First-principles data

compound & system & method & remark & reaction energy (electronic) [eV] & thermodynamic driving force as ΔG of reaction at 200 °C, each gas at 1 bar [eV] & thermodynamic driving force as ΔG of reaction at 300 °C, each gas at 1 bar [eV] & thermodynamic driving force as ΔG of reaction at 400 °C, each gas at 1 bar [eV] \\
\hline
reaction Ru(C6H6)(tmm)(g) + 4 (CH3)2NNH2(g) → Ru(s) + C6H6(g) + 4 CH3NCH2(g) + 4 HCN(g) + 7 H2(g) & tmm: trimethylenemethane & rev-vdW-DF2 & this method missed its lab check, putting depositions too far uphill & 5.81 & -3.78 & -5.37 & -6.97 \\